compound	space group	case	functional	remark	result
GaP	-	carbon interstitial (C_i), net charge +1, 1 unpaired e⁻, 1E20 defects/cc, free-carrier scattering omitted	PBEsol (partly with r2SCAN force constants) + T-matrix and Boltzmann transport	the same calculation in r2SCAN missed its lab check on dopants that give free carriers; the defect's scattering is probably a little low; leaves out scattering by the defect's spin or reorientation; from a small supercell, whose images affect the defect strongly	mean phonon scattering rate at 0.5 THz due solely to defect-induced IFC changes 0.056 ns⁻¹; mean phonon scattering rate at 1 THz due solely to defect-induced IFC changes 1.2 ns⁻¹; mean phonon scattering rate at 1.5 THz due solely to defect-induced IFC changes 12 ns⁻¹; mean phonon scattering rate at 2 THz due solely to defect-induced IFC changes 90 ns⁻¹; mean phonon scattering rate at 3 THz due solely to defect-induced IFC changes 64 ns⁻¹
m-phase HfO2(001) on an amorphous SiO2 layer	-	O atom (bonded to 2 Hf at 1.90 to 1.92 Å with an angle of 141°; 2.7 Å from the defect's centre; 0.7 Å into the monoclinic HfO2 from the interface) at an O vacancy (charge 0; 3.4 Å into the monoclinic HfO2 from the interface) in a stack	PBEsol ΔSCF on HSE06 geometries	atoms' shifts narrowly missed their lab check; one small model of the interface	ΔE_B(O 1s) relative to the same atom in the defect-free system -0.02 eV; contribution of initial-state effects to the oxygen 1s XPS shift compared with the same atom without the defect 0.09 eV; final-state relaxation contribution to the O 1s BE shift vs. the same atom with no defect -0.11 eV
AlN	-	silicon–hafnium defect pair (Si_Al–Hf_Al), charge -1, spin 1/2, about Cs symmetry, nucleus: Hf with 5 N at 2.00 to 2.93 Å and 1 Si at 2.58 Å, part of the defect and with the most spin	r2SCAN on HSE06 geometries	hardly checked against measurements for such a metal; the orbital term is left out, and may be large; the isotropic part lacks core polarization	isotropic component of the ¹⁷⁷Hf hyperfine tensor -7.46 MHz; ¹⁷⁷Hf dipolar HFC A_dip (A∥ = A_iso + 2A_dip) -7.49 MHz
cubic Ni	#225	I trapped at a vacancy, FM, I–Ni CN = 12, incl. E_f(vacancy), μ_I from HI less the released H2	PBEsol on rescaled RPBE geometries	not checked against measurements	E_sol (no ZPE) 2.01 eV; solution energy including RPBE zero-point energy 2.03 eV
bare (110) face of InAs	-	S atom (in SH; bonded to H, and to In of the surface) of the adsorbed product of the step H2S → SH* + H* (H2S dissociates at a bond to H), coverage 0.64 × 10¹⁴ cm⁻²	r2SCAN+rVV10	the product may have lower forms	r(S-H) 1.35 Å; S–In(surf) bond length 2.43 Å; height h above the top non-H atom of the adsorbate-free slab 1.8 Å
β-Ga2O3	#12	vacancy–calcium defect pair (V_O–Ca_Ga), charge +3, spin 1, on the Ga site with 4 O at a mean 1.84 Å and the O site with 3 Ga at a mean 1.91 Å, about C1 symmetry, nucleus: O with 3 Ga at 1.85 to 1.98 Å, 2.59 Å from the atom with the most spin	hybrid DFT (HSE06)	-	p-orbital spin population in the atom's PAW sphere 0.094 electrons
hydroxylated (001) face of monoclinic-phase HfO2 bearing 7.6 bridging OH groups per square nanometer	-	intact adsorbed NH3, coverage 0.95 × 10¹⁴ cm⁻²	r2SCAN on r2SCAN+rVV10 geometries	-	adsorbate-induced VL shift vs. the surface before adsorption -0.65 eV
C_O defect near the interface between amorphous SiO2 and the amorphous InGaZnO4 beneath it	-	2.5 Å from interface 2 on the amorphous InGaZnO4 side	TASK	one site in one model; a metastable level in HSE06; the glass itself may hold the carrier; includes a wider rearrangement of the stack; its depth differs with its charge; the same calculation in HSE06 missed its lab check	(+1/0) charge transition level above the VBM of amorphous InGaZnO4 0.57 eV; (0/-1) charge transition level above the VBM of amorphous InGaZnO4 1.58 eV; (-1/-2) charge transition level above the VBM of amorphous InGaZnO4 0.95 eV
amorphous Ga-Zn oxide (Ga:Zn = 5:1)	-	Ga atom (bonded to 4 O at 1.81 to 1.91 Å), defect-free, quenched sample 7	r2SCAN with semicore states	such values missed their lab check; a learned potential made the glass	C_Q (e²qQ/h) of ⁷¹Ga -25.0 MHz
α-Al2O3	#167	zinc–yttrium defect pair (Zn_Al–Y_Al), charge 0, spin 1/2, about C1 symmetry, nucleus: Al with 6 O at 1.84 to 1.98 Å, 1.87 Å from the atom with the most spin	DD-PBE0 on HSE06 geometries	the isotropic part lacks core polarization	isotropic ²⁷Al HFCC -20.3 MHz; b(²⁷Al) = (A_∥ − A_iso)/2 1.01 MHz
GaN	-	beryllium–beryllium defect pair (Be_i–Be_Ga), charge +1, Cs symmetry, local vibrational mode: the 8th highest of 10, in a phonon gap	DFT (r2SCAN)	-	modal KE fraction (N neighbour, 1.68 Å from defect Be) 0.26; fractional contribution to the mode's kinetic energy from the larger contributor of 2 nitrogen atoms 1.77 Å from the defect's beryllium 0.19; fraction of the mode's kinetic energy on an N atom 1.77 Å from the defect's Be (smaller fraction of 2 such atoms) 0.18; E_kin(atom)/E_kin(mode) for the defect Be farther from its nearest N 0.07; squared amplitude of the normalized mass-weighted eigenvector on a Ga atom 2.31 Å from the defect Be 0.07; fraction of the mode's kinetic energy on the defect Be atom that is closer to its nearest N 0.06
tetragonal Ru2Al3	#139	vacancy-assisted tantalum migration, substituting for Al, as a complex with a vacant Al site	PBEsol on r2SCAN geometries	not checked against measurements; a lower, disordered structure isn't counted; activation energies built on it missed their lab check	in-plane migration barrier, (001) plane 1.42 eV; upper bound on the migration barrier for three-dimensional diffusion 4.00 eV; E_saddle,max (solute hops) − E_min (solute–vacancy pair) 1.42 eV
α-cristobalite SiO2(101) with 4.9 single silanols per nm²	-	reaction O-Ge(OEt)3* + H2O → O-Ge(OH)(OEt)2* + EtOH (co-reactant's ligand exchange; following O-H* + Ge(OEt)4 → O-Ge(OEt)3* + EtOH; the grafted Ge is bonded to one O of the surface), 1.63 nm² cell	HSE06-D3(BJ)//r2SCAN+rVV10 with a CCSD(T) cluster correction	r2SCAN+rVV10 missed its lab check on barriers; a higher saddle may lie on the way	activation energy E_a measured from the adsorbed state 1.19 eV; transition state energy E_TS referenced to the non-interacting reactants 0.45 eV; reverse activation barrier E_a,r with respect to the adsorbed products 0.90 eV; effective barrier with desorption included (largest climb from any state to a later one along the reaction path) 1.19 eV
bare Ir(111)	-	band of the antisymmetric Ir-O stretch of O bonded to three Ir (2 modes per cell) at the reacting site after the step MoO2Cl2 → MoOCl2* + O*, 1.0 nm² cell	rev-vdW-DF2	not checked against measurements; the product may have lower forms	integrated IR absorption intensity per cell, polarised along the surface normal 0.3 km/mol
bixbyite In2O3	#206	magnesium–magnesium defect pair (Mg_In–Mg_In), q = -1, S = 1/2, 6-fold and 6-fold coordinated In sites with mean O–In distances of 2.18 and 2.19 Å, approximate C1 symmetry	PBEsol on HSE06 geometries	this charge is never the stable one	N↑ − N↓ summed over all In atoms -0.01 electrons; N↑ − N↓ summed over all Mg atoms -0.01 electrons; N↑ − N↓ summed over all O atoms 1.01 electrons
beta-Si3N4	P63/m	Al on Si's site next to C on Si's site, net spin 2 μB at charge +1 and 1 μB at charge 0	HISS	the same atoms are lower as another defect; a lower electronic state was found; such values missed their lab check	PL FWHM (0 K, electron capture, initial charge +1) 0.63 eV